DFT results

Q: What does TASK give for Al8P4As3Sb (P3m1)?
A: The effective mass of electrons is 0.39 m0.

Q: What does EAM (force field) give for Co4Pd3Pt2 (C2/m)?
A: The K0 is 227 GPa.